| Formula | Case | Functional | Remark | Nuclear quadrupole coupling constant C_Q of ⁷¹Ga [MHz] |
|---|---|---|---|---|
| InGaZnO4 with an amorphous structure | Ga atom (bonded to 5 O; 3.84 Å from the defect) at an O vacancy (charge +2; the missing O was bonded to 2 In and 1 Zn; nearest metals Zn at 2.0 Å, In at 2.1 Å, In at 2.3 Å, Zn at 2.7 Å and Zn at 3.1 Å) | HSE06 on r2SCAN geometries | such values missed their lab check; a learned potential made the glass; the sign means little, as η is near 1 | 19.1 |